We ran binary-encounter-Bethe (BEB) theory on Hartree-Fock orbitals with an ωB97M-V threshold on gaseous Nb(O)HEt2 (name: diethylhydridooxoniobium) (remark: not checked against measurements) and found that its peak total electron-impact ionization cross section is 17.0 Å² and its electron energy at the peak of the ionization cross section is 76 eV.
When gaseous SiMe2(NEtMe) (name: (ethylmethylamido)dimethylsilicon) is calculated with binary-encounter-Bethe (BEB) theory on G0W0 levels//ωB97X-D3(BJ) (remark: this method missed its lab check), the peak total electron-impact ionization cross section is 21.8 Å².
We ran binary-encounter-Bethe (BEB) theory on Hartree-Fock orbitals with an ωB97M-V threshold on gaseous Pd(NH2)(hfac) (name: amido(hexafluoroacetylacetonato)palladium) (remark: not checked against measurements) and found that its peak total electron-impact ionization cross section is 21.8 Å² and its electron energy at the peak of the ionization cross section is 106 eV.
We ran binary-encounter-Bethe (BEB) theory on G0W0 levels//ωB97X-D3(BJ) on gaseous Ru(MeCp)(NH2) (name: amido(methylcyclopentadienyl)ruthenium) (remark: not checked against measurements) and found that its peak total electron-impact ionization cross section is 26.2 Å² and its electron energy at the peak of the ionization cross section is 70 eV.
When gaseous C2H6 (name: ethane) is calculated with binary-encounter-Bethe (BEB) theory on G0W0 levels//ωB97X-D3(BJ) (remark: this method missed its lab check), the peak total electron-impact ionization cross section is 6.36 Å².
When gaseous InCl2(dmae) (name: dichloro(2-dimethylaminoethoxo)indium) is calculated with binary-encounter-Bethe (BEB) theory on G0W0 levels//ωB97X-D3(BJ) (remark: this method missed its lab check), the peak total electron-impact ionization cross section is 25.6 Å².
We ran binary-encounter-Bethe (BEB) theory on G0W0 levels//ωB97X-D3(BJ) on gaseous InH(NH2)2 (name: diamidohydridoindium) (remark: this method missed its lab check) and found that its peak total electron-impact ionization cross section is 10.7 Å².
We ran binary-encounter-Bethe (BEB) theory on G0W0 levels//ωB97X-D3(BJ) on gaseous tBuOH (name: tert-butanol) (remark: this method missed its lab check) and found that its peak total electron-impact ionization cross section is 13.5 Å².
We ran binary-encounter-Bethe (BEB) theory on Hartree-Fock orbitals with an ωB97M-V threshold on gaseous Sb(NH2)3 (name: triamidoantimony) (remark: this method missed its lab check) and found that its peak total electron-impact ionization cross section is 11.9 Å².
We ran binary-encounter-Bethe (BEB) theory on Hartree-Fock orbitals with an ωB97M-V threshold on gaseous As(OH)2 (name: dihydroxoarsenic) (remark: this method missed its lab check) and found that its peak total electron-impact ionization cross section is 6.95 Å².
We ran binary-encounter-Bethe (BEB) theory on G0W0 levels//ωB97X-D3(BJ) on gaseous InFCl2 (name: dichlorofluoroindium) (remark: this method missed its lab check) and found that its peak total electron-impact ionization cross section is 11.2 Å².
We ran binary-encounter-Bethe (BEB) theory on Hartree-Fock orbitals with an ωB97M-V threshold on gaseous SbOBr (name: bromooxoantimony) (remark: this method missed its lab check) and found that its peak total electron-impact ionization cross section is 9.24 Å².
When gaseous TaBr (name: tantalum monobromide) is calculated with binary-encounter-Bethe (BEB) theory on G0W0 levels//ωB97X-D3(BJ) (remark: not checked against measurements; a ground state's spin is unsure), the peak total electron-impact ionization cross section is 11.5 Å² and the electron energy at the peak of the ionization cross section is 53 eV.
We ran binary-encounter-Bethe (BEB) theory on G0W0 levels//ωB97X-D3(BJ) on gaseous SiCpMe (name: (cyclopentadienyl)(methyl)silicon) (remark: this method missed its lab check) and found that its peak total electron-impact ionization cross section is 19.6 Å².
When gaseous Mo(iPrCp)2H2 (name: dihydridobis(isopropylcyclopentadienyl)molybdenum) is calculated with binary-encounter-Bethe (BEB) theory on G0W0 levels//ωB97X-D3(BJ) (remark: not checked against measurements), the peak total electron-impact ionization cross section is 50.7 Å² and the electron energy at the peak of the ionization cross section is 69 eV.
We ran binary-encounter-Bethe (BEB) theory on G0W0 levels//ωB97X-D3(BJ) on gaseous H2CS (name: thioformaldehyde) (remark: this method missed its lab check) and found that its peak total electron-impact ionization cross section is 6.63 Å².
When gaseous SbF4 (name: antimony tetrafluoride) is calculated with binary-encounter-Bethe (BEB) theory on G0W0 levels//ωB97X-D3(BJ) (remark: this method missed its lab check), the peak total electron-impact ionization cross section is 8.05 Å².
We ran binary-encounter-Bethe (BEB) theory on Hartree-Fock orbitals with an ωB97M-V threshold on gaseous SnOBr2 (name: dibromooxotin) (remark: this method missed its lab check) and found that its peak total electron-impact ionization cross section is 12.1 Å².
We ran binary-encounter-Bethe (BEB) theory on G0W0 levels//ωB97X-D3(BJ) on gaseous HfI3 (name: hafnium triiodide) (remark: not checked against measurements) and found that its peak total electron-impact ionization cross section is 21.3 Å² and its electron energy at the peak of the ionization cross section is 54 eV.
When gaseous AsO(OH) (name: hydroxooxoarsenic) is calculated with binary-encounter-Bethe (BEB) theory on Hartree-Fock orbitals with an ωB97M-V threshold (remark: this method missed its lab check), the peak total electron-impact ionization cross section is 6.22 Å².
When gaseous Ge(OH)(acac) (name: (acetylacetonato)(hydroxo)germanium) is calculated with binary-encounter-Bethe (BEB) theory on G0W0 levels//ωB97X-D3(BJ) (remark: this method missed its lab check), the peak total electron-impact ionization cross section is 21.1 Å².
When gaseous CoH(CO) (name: carbonylhydridocobalt) is calculated with binary-encounter-Bethe (BEB) theory on G0W0 levels//ωB97X-D3(BJ) (remark: not checked against measurements), the peak total electron-impact ionization cross section is 7.72 Å² and the electron energy at the peak of the ionization cross section is 94 eV.
We ran binary-encounter-Bethe (BEB) theory on G0W0 levels//ωB97X-D3(BJ) on gaseous TiF (name: titanium monofluoride) (remark: not checked against measurements) and found that its peak total electron-impact ionization cross section is 6.03 Å² and its electron energy at the peak of the ionization cross section is 79 eV.
When gaseous TiI (name: titanium monoiodide) is calculated with binary-encounter-Bethe (BEB) theory on G0W0 levels//ωB97X-D3(BJ) (remark: not checked against measurements), the peak total electron-impact ionization cross section is 11.1 Å² and the electron energy at the peak of the ionization cross section is 54 eV.